{"compound": "a-InGaZnO4 (6.9 OH/nm²)", "system": "band of the Mo-O stretch of O bonded to Mo (the lower in wavenumber of 2 such; one mode per cell) at the reacting site after the step O-H* + O-MoO2Cl* → (O)2MoO2* + HCl (earlier: MoO2Cl2 binds at O-H and loses Cl as HCl), cell area 1.2 nm²", "method": "r2SCAN+rVV10", "remark": "such values missed their lab check in r2SCAN+rVV10; one small patch, and a learned potential made the glass; the product may have lower forms", "harmonic frequency [cm⁻¹]": 921, "harmonic wavenumber after deuteration (H → D) [cm⁻¹]": 927}